Calculated properties

1. GdFe2Ge2 [I4/mmm]: r2SCAN meta-GGA shear modulus 61 GPa, Young's modulus 154 GPa
2. WGe2 [Pnma], (001) face: r2SCAN meta-GGA work function 4.72 eV